Calculated properties

| crystal | symmetry | case | functional | remark | result |
|---|---|---|---|---|---|
| diffusion of the pair of substitutional Sn and a vacancy on Cu sites in bulk θ-CuAl2 | - | - | r²SCAN | not checked against measurements; the defect's lowest form includes an antisite, and might come apart; a path might leave an antisite behind | migration energy barrier 1.33 eV |
| monoclinic HfO2 | P21/c | Sn on Hf's site next to interstitial O, charge +1, spin 1/2, about C1 symmetry, nucleus: O with 1 O at 1.37 Å and 2 Hf at 2.16 to 2.55 Å, part of the defect and with the most spin | r²SCAN on HSE06 geometries | - | site spin magnetisation (Voronoi-cell integration) 0.497 electrons |
| bare C54-TiSi2(001) | - | surface Ti atom (bonded to 8 Si, and to F of the adsorbate; level with the adsorbate-free surface's top heavy atom) beside intact adsorbed octafluorocyclobutane, coverage 0.64 per nm² | r²SCAN ΔSCF on r²SCAN+rVV10 geometries | its lab check passed, but had no case like this; the thin slab distorts; the surface is metastable, as it has a lower form; its calibration, in a metal, may not carry over; at best metastable, as a reacted form is lower | Ti 2p3/2 binding energy (referenced to the Fermi level, calibrated to one measured line) 453.84 eV |
| reaction CO* → C* + O* on Si-terminated HfSi(210) (axes b < c < a) | - | - | harmonic transition-state theory on optB88-vdW//rev-vdW-DF2 | the same calculation in rev-vdW-DF2 missed its lab check on barriers; the surface itself rearranges | log₁₀ of the forward rate constant kf (s⁻¹) at 200 °C -2.0; log₁₀ of the forward rate constant kf (s⁻¹) at 300 °C 0.6; log₁₀ of the forward rate constant kf (s⁻¹) at 400 °C 2.4; log₁₀(k_−1/s⁻¹), reverse step, per site with θ = 1 for each reacting adsorbate, T = 300 °C -9.0; log10 γ at 300 °C, γ = reaction probability per gas-surface collision -4.0 |
| baddeleyite (zirconium oxide) | - | (Cl_O–Vac_O) defect complex, charge 0, spin 1/2, on the O site with 3 Zr at a mean 2.09 Å and the O site with 3 Zr at a mean 2.09 Å, about C1 symmetry, nucleus: Zr with 6 O at 2.03 to 2.32 Å, 4.01 Å from the atom with the most spin | DD-PBE0 on HSE06 geometries | hardly checked against measurements for such a metal; the orbital term is left out, and may be large; the isotropic part lacks core polarization | ⁹¹Zr anisotropic hyperfine coupling constant b (A∥ = a + 2b) 1.66 MHz |
| TaN | P-6m2 | dissolved Hf, rich limits set by the pure elements or spontaneous vacancies, ignoring other compounds | PBEsol on r²SCAN geometries | the same calculation in r2SCAN missed its lab check | equilibrium activation energy Q for diffusion via Ta vacancies in the Ta-rich limit, measured from its lowest-energy site 7.23 eV; Q (V_Ta mechanism, equilibrium, N-rich, from the most stable site) 4.56 eV |
| ZrSi2 | Cmcm | interstitial B | GGA-PBEsol | not checked against measurements | formation energy above that of the most favorable B site, at the Si-rich extreme where the formation energy of a native defect falls to zero 1.57 eV |
| amorphous InZnO_x (In/Zn = 2/1) | - | Zn atom (bonded to 5 O; to 4 O without the defect; 2.50 Å from the defect) at interstitial H (charge -1; as a hydroxyl; nearest metals Zn at 2.5 Å, Zn at 2.7 Å, In at 2.7 Å, In at 3.0 Å and In at 3.0 Å) | HSE06 on r²SCAN geometries | such values missed their lab check; a learned potential made the glass; the structure isn't a minimum in HSE06; it may ionize in a larger cell; metals trap two of the electrons, and in HSE06 such forms are almost never as stable as charge +1; includes a lasting rearrangement of the glass | ⁶⁷Zn C_Q 22.0 MHz |
| 2H-MoTe2 (space group P63/mmc) with V replacing 2% of the Mo atoms (2.6×10²⁰ cm⁻³) | - | periodically doped bulk layered solid, neutral dopants, cell held at the pristine r2SCAN+rVV10 size and shape, no spin-orbit interaction | r²SCAN on r²SCAN+rVV10 geometries | the same calculation in HSE06 missed its lab check | plasma effective mass of holes (undoped host, rigid bands, same carrier density) 1.30 m_e; unscreened intraband plasma energy ħω_p of the dopant-free host with the Fermi level rigidly shifted to the same hole density 0.524 eV |
| homogeneous gas-phase protolytic reaction between SnCl2 and HBr producing SnBrCl and HCl | - | - | transition-state theory with Eckart tunneling on CCSD(T)//ωB97X-D3(BJ) | the same calculation in ωB97M-V missed its lab check on rates; overstated, as the saddle lies below the reactants; its basis overbinds saddles with such heavy atoms, so the barrier is probably too low | log₁₀ of the rate coefficient in cm³ molecule⁻¹ s⁻¹ at 100 °C in the high-pressure limit -11.8; log₁₀ of the rate coefficient in cm³ molecule⁻¹ s⁻¹ at 200 °C in the high-pressure limit -12.0; log₁₀ of the rate coefficient in cm³ molecule⁻¹ s⁻¹ at 300 °C in the high-pressure limit -12.1; log₁₀ of the rate coefficient in cm³ molecule⁻¹ s⁻¹ at 400 °C in the high-pressure limit -12.2 |
| pristine iridium (111) substrate | - | surface Ir atom (bonded to 9 Ir, and to Cl and Nb of the adsorbate; 0.1 Å above the adsorbate-free surface's top heavy atom; one of 2 alike) beside intact adsorbed NbCl5, surface coverage 0.98 nm⁻² | r²SCAN+rVV10 | - | min. Ir-Ir bond distance 2.69 angstrom; Ir-Ir bond length (max) 2.81 angstrom; Ir(surface)-Cl(adsorbate) bond distance 2.42 angstrom; Ir(surface)-Nb(adsorbate) bond distance 2.93 angstrom |
| bare GaN(10-10) | - | band of the symmetric C-H stretch of CH3 bonded to N (8 modes per cell) at the reacting site after the step Hf(NMe2)4 → Hf(NMe2)3* + NMe2*, 1.0 nm² cell | r²SCAN+rVV10 | not checked against measurements; the product may have lower forms | infrared intensity per cell for polarization perpendicular to the surface 140 km/mol |
| 4H-carborundum | - | (C_Si–Sc_Si) defect complex, 4H polytype, charge 0, spin 1/2, on the hexagonal site of Si and the quasi-cubic site of Si, about Cs symmetry, nucleus: C with 1 C at 1.41 Å, 2 Si at 1.91 Å and 1 Sc at 2.23 Å, 3.31 Å from the atom with the most spin | HSE | - | ¹³C isotropic hyperfine parameter a_iso 8.01 MHz; b(¹³C) (where A∥ = a + 2b) 6.22 MHz; site spin magnetisation (Voronoi-cell integration) 0.058 electrons; spin-up minus spin-down s occupation in the atom's PAW sphere 0.002 electrons; p-projected spin magnetization within the atom's PAW sphere 0.034 electrons |
| Si on C's site near the interface of SiO2 on 4H-SiC(1-100) | - | 2.1 Å into the 4H-SiC from interface 2, at a site bonded to 4 Si | HSE | one site in one model; includes a wider rearrangement of the stack; its rebonding leaves an atom further out short of a bond; not converged with the cell's size; its depth differs with its charge; this method missed its lab check | E(+4/+2) − EV in terms of the 4H-SiC valence band edge 0.12 eV; thermodynamic charge-transition level ε(+4/+2) below the conduction-band minimum of 4H-SiC 3.02 eV; (+4/+2) charge transition level above the a-SiO2 VBM 2.61 eV; energy from the +4/+2 transition level up to the amorphous SiO2 CBM 4.86 eV |
| α-cristobalite SiO2(101) with a single-silanol surface concentration of 4.9 × 10¹⁴ cm⁻² | - | reaction O-H* + TiCp(OMe)3 → O-Ti(C5H5)(OMe)2* + MeOH (first ligand exchange), slab area 1.63 nm² per cell | HSE06-D3(BJ)//r²SCAN+rVV10 | - | energy of the slab's lowest unoccupied state relative to the vacuum level after reaction and removal of any gas-phase product -1.77 eV |
| interstitial molecular O2 in amorphous In-Ga-Zn-O with In:Ga:Zn of 3:2:1 | - | mean over near-void sites | HSE06 + transition-state theory with r²SCAN prefactors | a learned potential made the glass; not checked against measurements; it may sooner change its charge at most sites; a lower hop is often missed; one hop doesn't show how mobile it is | log10 k for the minimum-barrier hop of O2 to a new site (k in s⁻¹), q = 0, at 100 °C -14.0; log10 k for the minimum-barrier hop of O2 to a new site (k in s⁻¹), q = 0, at 250 °C -6.5; log10 k for the minimum-barrier hop of O2 to a new site (k in s⁻¹), q = 0, at 400 °C -2.4 |
| V_O near the HfO2/Ge(001) interface | - | 4.6 Å into the amorphous HfO2 from interface 1, the upper (001) face of Ge against HfO2, at a site bonded to 3 Hf, Fermi level at the VBM of Ge, against O2 molecules | r²SCAN | one site in one model; includes a wider rearrangement of the stack; a lower structure may be missing; not checked against measurements | formation energy (q = +2) 1.79 eV |
| clean In0.5Ga0.5As(110) | - | surface As atom (bonded to 2 In, and to O of the adsorbate; 0.2 Å above the adsorbate-free surface's top heavy atom) beside adsorbed atomic O, surface coverage 0.69 nm⁻² | HSE06 ΔSCF on r²SCAN+rVV10 geometries | its lab check passed, but had no case like this; the alloy is an ordered stand-in; a bond of the surface opens | ΔEB(As 3d5/2) relative to the substrate line 0.63 eV |
| SiH3N(CH3)2 adsorbed on Si-terminated tetragonal WSi2(112) precovered with 6.4 Br per nm² | - | 1.24 nm² cell | rev-vdW-DF2 | this method missed its lab check on clean surfaces; the surface itself rearranges; the layer has a lower arrangement that the search missed | Ead (negative = bound) -0.42 eV |
| amorphous In-Ga-Zn oxide (In:Ga:Zn = 5:1:3) | - | Zn atom (bonded to 3 O; to 4 O without the defect; 3.60 Å from the defect) at interstitial H (charge -1; as a hydroxyl; nearest metals In at 2.3 Å, Zn at 2.5 Å, In at 2.5 Å, In at 2.7 Å and Zn at 3.0 Å) | HSE06 on r²SCAN geometries | such values missed their lab check; a learned potential made the glass; metals trap two of the electrons, and in HSE06 such forms are almost never as stable as charge +1; includes a lasting rearrangement of the glass | ⁶⁷Zn C_Q 19.6 MHz |
| hydrogen-terminated germanium (111) with one Ge-H bond per top-layer atom | - | etch step (*Ge)3GeH + Br2(g) → (*Ge)3GeBr + HBr(g) (Br2 replacing H), supercell cross-section 1.25 nm² | HSE06-D3(BJ)//r²SCAN+rVV10 | its k-points omit Γ, so the gap may be too wide | computed HOMO–LUMO gap of the thin slab before the step, including surface states 1.82 eV; highest occupied level of the slab relative to the vacuum level before reaction -4.88 eV; slab LUMO energy vs. vacuum before the reaction step -3.06 eV; computed thin-slab E_gap incl. surface states after reaction and desorption of any volatile product 1.82 eV; vacuum-aligned highest occupied level of the product slab, free of gaseous products -5.16 eV; slab LUMO energy vs. vacuum after reaction, with any gas-phase product removed -3.34 eV |
| alpha-quartz germanium oxide | - | (N_O–N_O) defect complex, charge 0, atom: Ge with 3 O at 1.75 to 1.77 Å and 1 N at 1.85 Å, 1.9 Å from the defect | r²SCAN | - | net Bader charge on Ge in the ground state 2.41 e; Δq_Bader(Ge) relative to the pristine bulk -0.11 e |
| NF3 adsorbed on bare Cu(100) | - | coverage 0.99 per nm², reacted: split into NF (on Cu) and 2 × F (on Cu), 2 F-N bonds opened | rev-vdW-DF2 | the same calculation in r2SCAN+rVV10 missed its lab check; other products may be lower | adsorption energy of the reacted state relative to the gas-phase molecule (negative if exothermic) -4.95 eV |
| MgZnO2 | Pmc21 | interstitial Ar, an ordered alloy | DD-RSH-CAM | - | nearest-neighbor Ar-Mg distance (charge state 0) 2.22 angstrom |
| In3AlAs4 | P-43m | Au on In's site, an ordered alloy | r²SCAN+rVV10 with HSE06 band edges | a charge may not be stable | lower end of the stable charge-state range -2 e |
| (010) YF3 surface | - | ligand transfer F* + Sn(acac)2 → acac* + SnF(acac), which hands acac to a top Y atom (originally bonded to 8 F), 1.66 nm^2 surface supercell | r²SCAN+rVV10 | not checked against measurements | lowest bound-state energy found, referenced to the separated reactants -1.80 eV; E(separated products) − E(most strongly bound state found) 1.54 eV |
| zinc-blende ZnSe | No. 216 | Ti_Zn defect, charge +2, atom: Zn with 4 Se at 2.42 to 2.58 Å, 4.1 Å from the defect | HSE06 ΔSCF on r²SCAN geometries | such values missed their lab check, which had only other elements | EB(Zn 2p) − EB(Zn 2p, perfect crystal) 0.76 eV |
| Ru(0001), with a quarter layer of O in hcp hollows (2×2) | - | N atom (in C4H11NSi; bonded to 2 C and Si, and to Ru of the surface) of reacted SiH3(NEt2) (split into C4H11NSi (on O and Ru) and 2 × H (on Ru)), coverage 0.99 per nm² | r²SCAN on r²SCAN+rVV10 geometries | other products may be lower | N Bader charge (ground state) -1.40 e; q_Bader(N) with the core hole (hole charge included) -1.28 e; adsorbate Bader electron gain in the core-hole state (overstates charge transfer) 0.63 |
| an O vacancy with added N near the interface of SiO2 on Si0.75Ge0.25(001) strained to Si | - | 0.3 Å into the Si0.75Ge0.25 from interface 1 | r²SCAN | one site in one model; not checked against measurements | nitrogen binding energy (positive when bound, relative to the free atom) for a charge-conserving reaction at q = 0 5.84 eV; binding energy with respect to free atomic nitrogen (positive if favorable) for a Fermi level at the Si0.75Ge0.25 valence band edge 5.97 eV; binding energy relative to an isolated N atom with the Fermi level at midgap of Si0.75Ge0.25 (positive = bound) 6.25 eV; N binding energy Eb (free-atom reference, positive if bound, EF at the Si0.75Ge0.25 CBM) 6.54 eV |
| H interstitial near the interfaces of Hf0.5Zr0.5O2 on SiO2 on Si(001) | - | 0.7 Å into the amorphous SiO2 from interface 2, the first interface of SiO2 with Hf0.5Zr0.5O2, bonded to 1 O at charge +1, bonded to 1 Hf at charge -1, Fermi level at the VBM of Si, against H2 molecules | HSE | one site in one model; not checked against measurements | formation energy (q = +1) -0.45 eV |
| the gas-phase dissociation Co(EtCp)F⁻ → CoF⁻ + EtCp | - | - | ωB97M-V//ωB97X-D3(BJ) | not checked against measurements | dissociation energy D_0 3.26 eV |
| amorphous In-Ga oxide (In:Ga = 1:1) | - | O atom (bonded to 1 In and 2 Ga; 2.52 Å from the defect) at an O vacancy (charge +2; the missing O was bonded to 1 In and 2 Ga; nearest metals Ga at 2.2 Å, Ga at 2.3 Å, In at 2.5 Å, Ga at 2.8 Å and Ga at 3.6 Å) | r²SCAN | such values missed their lab check; a learned potential made the glass | ¹⁷O NMR quadrupolar coupling parameter C_Q 6.57 MHz; quadrupolar asymmetry 0.61 |